Calculated properties

According to LC-ωPBE+SOC, Ga5AlIn2Te4S4 (Cm) (remark: doubtful: it includes the strain energy of another functional's geometry) has a mixing energy relative to InGa3Te2S2 and InAl3Te2S2 in the P3m1 structure of -12.61 meV per atom.